Simulation summary

H-transfer step from adsorbed CH3CHO to the Ir(111) surface, CH3CHO* → CH3CO* + H* | rev-vdW-DF2 (remark: not checked against measurements) | reaction energy for separately adsorbed reactants and products: -0.84 eV
RhAl(110) slab with one Br atom substituted at the Rh site 4.3 Å below its Al/Rh-terminated surface | rev-vdW-DF2 (remark: this method missed its lab check on pure metals) | ΔE for host + HBr(g) → host with Br replacing one Rh + ½ H2(g) + Rh(s): 5.81 eV
a single Ir adatom on Ru(0001) under 1.5% of biaxial compression | r2SCAN+rVV10 (remark: not checked against measurements) | minimum activation energy for surface diffusion by hopping: 0.464 eV
monoclinic Ga2O3, substitutional Cr impurity at the Ga site, Ga site surrounded by 4 O atoms averaging 1.84 Å away, m_tot(q = +2) = 1 μB, m_tot(q = +1) = 2 μB, q = +1 not in its ground-state configuration | DFT (r2SCAN) (remark: such values missed their lab check) | relaxation energy in charge state +2, from the equilibrium geometry of charge state +1: 0.94 eV | Huang–Rhys factor for lattice relaxation after the charge-state change +1 → +2, evaluated in charge state +2: 18 | effective mode energy in charge state +2, one-dimensional +2/+1 configuration coordinate: 44 meV | relaxation energy in charge state +1, from the equilibrium geometry of charge state +2: 1.06 eV | Huang–Rhys factor for lattice relaxation after the charge-state change +2 → +1, evaluated in charge state +1: 20 | effective mode energy in charge state +1, one-dimensional +2/+1 configuration coordinate: 46 meV